Calculated properties

Interstitial Mo in monoclinic HfO2 (P21/c) (charge +1, spin 1/2, about C1 symmetry, nucleus: O with 3 Hf at 2.03 to 2.12 Å, 2.93 Å from the atom with the most spin) was studied in HSE06 hybrid DFT, where its ¹⁷O isotropic hyperfine coupling constant equals -17.7 MHz, its ¹⁷O dipolar hyperfine coupling T (A∥ = a<sub>iso</sub> + 2T) equals -3.59 MHz, its ¹⁷O quadrupole coupling constant equals 0.95 MHz, its asymmetry parameter η equals 0.79, its ∫(ρ↑ − ρ↓) dV over the atom's Voronoi cell equals 0.031 electrons and its net s-electron spin within the atom's projector augmented-wave sphere equals 0.002 electrons.
Within r2SCAN on HSE06 geometries, a Mg substitutional on Si next to the O vacancy in α-quartz SiO<sub>2</sub> (P3<sub>2</sub>21, trigonal) (charge +1, spin 1/2, about C1 symmetry, nucleus: O with 2 Si at 1.59 to 1.61 Å, 2.56 Å from the atom with the most spin) (remark: HSE06, which gave the structure, may spread the hole too far; in a test radical the isotropic part was over 25% off the all-electron value) is found to have a ¹⁷O isotropic hyperfine coupling constant of -6.75 MHz and a ¹⁷O dipolar hyperfine coupling T (A∥ = a<sub>iso</sub> + 2T) of -7.35 MHz.
Within r2SCAN on HSE06 geometries, the H interstitial next to a native O interstitial in α-Al<sub>2</sub>O<sub>3</sub> (R-3c, rhombohedral) (charge 0, spin 1/2, about C1 symmetry, nucleus: O with 4 Al at 1.83 to 2.04 Å, 3.81 Å from the atom with the most spin) (remark: this charge is never the stable one; in a test radical the isotropic part was over 25% off the all-electron value) is found to have a ¹⁷O isotropic hyperfine coupling constant of -15.0 MHz and a ¹⁷O dipolar hyperfine coupling T (A∥ = a<sub>iso</sub> + 2T) of -5.09 MHz.